First-principles data

PBEsol ΔSCF on r2SCAN+rVV10 geometries run on fluorinated (-111) surface of monoclinic HfO2 with 18.3 F atoms per nm², surface Hf atom (bonded to 3 O and 4 F, and to As of the adsorbate; 2.1 Å below the adsorbate-free surface's top heavy atom) beside intact adsorbed AsH3, θ = 0.76 nm⁻² (remark: its lab check passed, but had no case like this; the surface is metastable, as it has a lower form; a bond of the surface opens; less sure for a transition metal in a compound) finished: hafnium 4f7/2 core-electron binding energy shift (ΔCEBE) from the same level in the substrate = 0.86 eV